First-principles data

- F$_{5}$Rb$_{2}$Sb [Cmcm, no. 63]: diffusion Monte Carlo on cohesion (with LDA's fixed nodes, against r²SCAN) correction by diffusion Monte Carlo to the cohesive energy 0.00 eV per atom
- BaO$_{6}$V$_{2}$(011) surface [C222, no. 21]: r2SCAN (remark: may be polar) surface energy 0.58 J/m2